Calculated properties

[rev-vdW-DF2] NH2N adsorbed on Ru(10-15): minimum adsorbate–surface N–Ru distance = 2.13 Å, N-N bond length of the adsorbed species = 1.46 Å, nitrogen–hydrogen bond length in the adsorbate = 1.03 Å